Calculated properties

DFT-PBEsol predicts that a (11-20)-oriented PtPdNi2 surface in #160 (4.0 Å film) has a magnetic moment of 0.6 μB per atom. r2SCAN+SOC predicts that a (110)-oriented TiWN surface in #109 (7.4 Å film) has an average DOS within approximately ±0.2 eV of the Fermi level of 0.705 states/eV per atom. DFT-PBEsol predicts that the (100) surface of Sr2CuCrO3S in P4/nmm (5.8 Å film) has a surface energy per unit area of 1.0 J/m^2. DFT-r2SCAN predicts that the neutral V_Pt defect in Mg8ScPt6 in #148 (30-atom cell, from the pure elements) has a formation enthalpy of 2.1 eV.